Calculated properties

LDA on r2SCAN+rVV10 geometries gives a freestanding ZrO2 membrane with (011) faces and 8 cation layers, derived from the polar oIII polymorph (Pca2_1) (polar axis c, at -1.5% biaxial strain, bare) (remark: not checked against measurements) an energy of the equally strained crystal that it was cut from relative to the bulk monoclinic (P21/c) phase without strain of 34.3 meV per cation.